PBE+D3(BJ) predicts that a neutral Ti self-interstitial (Ti_{i}) in ordered Zr0.5Ti0.5Se2 in P2/m, no. 10 (24-atom cell) has a density of states within about 0.4 eV of the Fermi level of 0.449 states/eV per atom.
r2SCAN predicts that Cu2Th in P6/mmm, no. 191 has a density of states within about 0.4 eV of the Fermi level of 0.668 states/eV per atom.
WC predicts that TaWC2 in Pmm2 has a density of states within about 0.4 eV of the Fermi level of 0.542 states/eV per atom.
GFN1-xTB (tight binding) gives a neutral Si antisite on the C site (Si_{C}) in CSi7 in P-43m, no. 215 (32-atom cell) a density of states within about 0.4 eV of the Fermi level of 0.127 states/eV per atom.